Computed values

amorphous 10:1:1 indium-gallium-zinc oxide, O atom (bonded to 3 In; 3.19 Å from the defect) at an O vacancy holding one H (charge -1; as H on metal; the missing O was bonded to 3 In and 1 Zn; nearest metals In at 1.7 Å, In at 2.0 Å, In at 2.3 Å, In at 3.5 Å and In at 3.9 Å)
functional: r2SCAN
remark: such values missed their lab check; a learned potential made the glass; it may ionize in a larger cell; metals trap two of the electrons, and in HSE06 such forms are almost never as stable as charge +1
¹⁷O quadrupolar coupling constant C_Q: -3.35 MHz
electric field gradient asymmetry parameter: 0.59

amorphous In-Ga-Zn oxide (In:Ga:Zn = 3:1:2), Ga atom (bonded to 4 O; 3.87 Å from the defect) at an O vacancy holding one H (charge +1; as H on metal; the missing O was bonded to 4 In; nearest metals In at 2.1 Å, In at 2.3 Å, In at 2.3 Å, In at 2.5 Å and Ga at 3.5 Å)
functional: r2SCAN
remark: not checked against measurements; a learned potential made the glass; without the cell's charged background, about 0.2 eV higher per unit of positive charge; with the core hole its sign may differ
ΔEB(Ga 1s, initial state) with respect to the pristine-film Ga average: -0.13 eV
change in the atom's initial-state Ga 1s binding energy on introducing the defect: 0.07 eV

gaseous borazine⁺, doublet, cation of: borazine
functional: ωB97X-D3(BJ)
zero-point energy EZP: 2.480 eV

subsurface B_i in Al(111), most stable subsurface site at depths of 2.15 to 4.3 Å, 2.0 B per nm²
functional: RPBE on rescaled rev-vdW-DF2 geometries
remark: the same calculation in rev-vdW-DF2 missed its lab check on pure metals; reference state: a whole plane shifted sideways, so it may depend on the slab's size
energy relative to adsorbed B: -0.16 eV

a-Si3N4 with 4.3 NH2/nm² and 4.3 NH/nm², reaction [C6H5S]* + MoCl5 → Cl* + [C6H5S]MoCl4 at a full inhibitor layer of benzenethiol (bound by PhSH + NH2* → C6H5S* + NH3; 3.4 per nm²), less one molecule per cell,, slab cell with a surface area of 1.16 nm²
functional: HSE06-D3(BJ)//r2SCAN+rVV10
remark: not checked against measurements; from a constrained structure, not a true saddle; its edge-sharing tetrahedra may be unusually reactive; one patch of a glass that a learned potential made; the slab has a lower form
TS energy relative to separated reactants: 0.76 eV
activation barrier relative to the adsorbed state: 2.22 eV

amorphous AlF3, reaction AlCl3* → Al vacancy + AlCl3(g) at a top Al atom (originally bonded to 5 F), 1.39 nm² cell
functional: r2SCAN+rVV10
remark: not checked against measurements; a state may be metastable; one site of one small amorphous model
etch product desorption energy: 3.34 eV

α-quartz SiO2(0001) with 9.7 geminal silanols per nm², Zr atom (in C12H33N4Zr; bonded to 4 N, and to O of the surface) of reacted Zr(NEtMe)4 (turned into C12H33N4Zr (with H from the slab, on O)), coverage 0.70 per nm²
functional: HSE06 ΔSCF on r2SCAN+rVV10 geometries
remark: its lab check passed, but had no case like this; its calibration, in a metal, may not carry over; other products may be lower; less sure for a transition metal in a compound
Zr 3d5/2 core-level binding energy (CLBE, from the surface's pre-adsorption vacuum level, aligned to one measured peak): 185.71 eV

Ge at the coincidence interface of Cu(111) with N-terminated TiN(111), one solute atom per 0.66 nm², matched at 4:3 surface cells, rotated by 30°, TiN strained by -2.4% and -2.4%
functional: r2SCAN
remark: not checked against measurements; an idealized interface, with no sites tried inside the TiN
free-surface segregation energy of a solute from a substitutional site in bulk Cu to the Cu fracture surface (negative if bound): -0.83 eV

InGaZnO4 in a low-density amorphous state at 4.75 g/cm³, O atom (bonded to 2 In and 2 Zn; 3.55 Å from the defect) at an O vacancy (charge +2; the missing O was bonded to 1 In, 1 Ga and 1 Zn; nearest metals Zn at 2.3 Å, In at 3.3 Å, Ga at 3.3 Å and In at 3.6 Å)
functional: r2SCAN
remark: such values missed their lab check; a learned potential made the glass
¹⁷O quadrupolar coupling constant C_Q: -1.38 MHz
electric field gradient asymmetry parameter: 0.64

tetragonal (P42/nmc) ZrO2 with Sr on 9.38% of the cation sites and compensating vacancies on 4.69% of the O sites, stress-free, one quasi-random Zr29Sr3O61 cell
functional: PBEsol
remark: not checked against measurements; the tetragonal cell is distorted, and is tetragonal only on average; nearer to cubic than to tetragonal
computed electronic band gap (counting any defect levels): 3.55 eV

oxygen vacancy in amorphous indium–gallium–zinc oxide (In:Ga:Zn atomic ratio 3:2:1), 174-atom model no. 5, EF = E_CBM, chemical potential from ½O2
functional: DD-PBE0
remark: a learned potential made the glass; not checked against measurements
formation energy of the energetically most favourable site, charge +2: 2.98 eV
formation energy of the energetically most favourable site, charge 0: 2.40 eV

reaction NbCp(CO)* → Nb(CO)* + (Cp)* on Si-terminated NbSi2(10-12)
functional: harmonic transition-state theory on r2SCAN+rVV10//rev-vdW-DF2
remark: the same calculation in rev-vdW-DF2 missed its lab check on barriers; the surface itself rearranges; the barrier may be too low, as DFT didn't follow the whole path
decadic logarithm of the forward rate coefficient in s⁻¹ at 200 °C: -18.6
decadic logarithm of the forward rate coefficient in s⁻¹ at 300 °C: -13.0
decadic logarithm of the forward rate coefficient in s⁻¹ at 400 °C: -9.1
log10 kb (s⁻¹ per site, unit coverages) at 300 °C: -1.0

HCl-induced splitting of TaO(OH)2-OTaO(OH)2 (Ta2O5 model cluster) at its Ta–O bond under aqueous conditions, 3 additional explicit water molecules, 1 M preassociated etchant, incoming ligand binds to the metal first
functional: LC-ωPBE-D3(BJ)/SMD//B3LYP-D4
remark: this method missed its lab check; no saddle was found, so a constrained structure stands in for it; includes the metal's uptake of water; the metal may hold too few waters; forms with a further bridge, which can be much lower, were left out
relative free energy of TS2 at 25 °C (Ta-O cleavage, separated reactants taken as zero): -57.7 kJ mol⁻¹

interstitial F in amorphous In-Ga-Zn-O with an In:Ga:Zn atomic ratio of 5:1:3, charge -1, as a fluoride ion, with F bonded to In at 2.23 Å, Zn at 2.24 Å, In at 2.26 Å
functional: r2SCAN
remark: a learned potential made the glass
largest harmonic vibrational wavenumber with only the defect atoms free to move: 331 cm^-1
Bader charge on that F atom: -0.80 e

acid-hydrolytic rupture of the Si–N linkage of Si(OH)3-NH2 (a molecular model of silicon nitride) by H3O⁺ in aqueous media, 1 M etchant, 4 more waters treated explicitly, associative channel
functional: B3LYP-D4/C-PCM
remark: this method missed its lab check; ωB97M-V's Si-N barriers are far below those from measured etch rates
Gibbs energy change at 25 °C on going from the structure at the foot of the ωB97M-V barrier to the one at its top: 19.9 kJ mol⁻¹

BN (boron nitride) [F-43m], Frank partial at the edge of an interstitial-type faulted loop, 1/3⟨111⟩ partial dislocation, line along ⟨110⟩, fault in the (111) plane, core configuration of lowest energy found, periodic dipoles with 12 Å between cores
functional: HSE06 on r2SCAN geometries
remark: this method missed its lab check; the cell has little or no gap, so it may not be converged
E_HOMO − E_VBM(bulk) over both dislocation cores, with bulk Eg = 5.79 eV: 2.49 eV
energy of the lowest empty state with respect to the top of the bulk valence band, taken over both cores, at a bulk energy gap of 5.79 eV: 3.39 eV

rutile TiO2 with 2 Al_Ti and 1 V_O per 16-f.u. cell, lowest arrangement found, (101) film at 0% biaxial strain, space group Fmm2, the ideal rutile cell's axes
functional: r2SCAN+rVV10
remark: not checked against measurements; functionals give different space groups; for one orientation of the dopants; undoped rutile TiO2 comes out much too soft; includes local shifts around the defects
average Ti polar off-centering along a: 0.034 Å
mean Ti polar displacement along the b axis: 0.034 Å
avg. Ti polar shift ∥ c: 0.000 Å

amorphous 1:1:2 indium-gallium-zinc oxide, In atom (bonded to 5 O; to 6 O without the defect; 3.47 Å from the defect) at an O vacancy holding one H (charge +1; as H on metal; the missing O was bonded to 3 In and 1 Zn; nearest metals Zn at 1.9 Å, In at 2.2 Å, In at 2.3 Å, In at 2.7 Å and Zn at 3.6 Å)
functional: HSE06 on r2SCAN geometries
remark: such values missed their lab check, which had only other elements; a learned potential made the glass; includes a lasting rearrangement of the glass
quadrupole coupling constant C_Q of ¹¹⁵In: -346 MHz

H-adsorbed AlN(10-10) (θ = 19.4 H/nm², initially adsorbate-free surface), A = 0.93 nm² per surface cell
functional: RPBE//r2SCAN+rVV10
remark: a rebuilt layer, which a real surface needn't reach
E_vac(modified) − E_vac(unmodified), each relative to the potential deep in the slab: 1.26 eV

gaseous Ta(NEt2)3⁻, doublet, anion of: tris(diethylamido)tantalum
functional: ωB97X-D3(BJ)
remark: more diffuse functions might bind the anion more; the ion is at best metastable
shortest Ta–N bond length (central atom to ligand): 2.023 Å
largest Ta–N separation between centre and ligand: 2.049 Å
smallest nitrogen–tantalum–nitrogen angle: 106 degrees
largest N–Ta–N bond angle: 127 degrees

electrochemical reduction of [Pt(OH)3(H2O)3]⁺(aq) by 2 e⁻ to give [Pt(OH)3(H2O)]⁻(aq) with loss of 2 H2O
functional: PBE0-D3(BJ)/SMD//B3LYP-D4 with no outer waters and a literature proton hydration energy
remark: the same calculation in ωB97M-V/SMD missed its lab check; the method's mean absolute error on like measurements is 0.38 V
E⁰ vs. standard hydrogen electrode: 0.63 V

aqueous cleavage of the Si-H bond of Si-H on the dimer of a nine-atom cage cut from Si(100) and capped with H (a cluster model of silicon) by water, in neat water with 3 additional explicit waters, associative route
functional: PBE0-D3(BJ)/SMD//B3LYP-D4
remark: this method missed its lab check
Gibbs energy change ΔG for forming the prereaction complex from the separated reactants at 25 °C: 20.5 kJ mol⁻¹
relative Gibbs energy of the intermediate adduct (25 °C, separated reactants taken as zero): 110.0 kJ mol⁻¹
ΔG‡ of TS2 measured from the separated reactants at 25 °C (Si–H scission and 2 H transfers): 124.2 kJ mol⁻¹
G(product complex) − G(separated reactants) at 25 °C: -16.8 kJ mol⁻¹

gas-phase bond fission of WF3Cl3 yielding WF3Cl2 + Cl
functional: ωB97M-V//ωB97X-D3(BJ)
remark: not checked against measurements
dissociation energy at 0 K: 2.45 eV

the reaction BH3* + F* → BH2* + HF* on Mo(110) precovered with 10.7 F per nm², 1.12 nm² cell
functional: rev-vdW-DF2
remark: this method missed its lab check on clean surfaces' barriers; the layer rearranges into a higher form than its reference, and a lower one may exist; the layer has a lower arrangement that the search missed
reaction barrier referenced to the separately adsorbed reactants: 1.72 eV